| compound | system | theory | remark | reacting Al-C distance at the transition state [Å] | reacting Al-Ru distance at the transition state [Å] | reacting C-Ru distance at the transition state [Å] |
|---|---|---|---|---|---|---|
| bare ruthenium(0001) | reaction Al(iBu)3 → Al(iBu)2* + iBu* (Al(iBu)3 = triisobutylaluminium) at a full inhibitor layer of aniline (bound by aniline → C6H6N* + ½ H2; 1.9 per nm²), 1.57 nm² surface unit cell | r2SCAN+rVV10 | an unconfirmed saddle | 2.97 | 2.46 | 2.26 |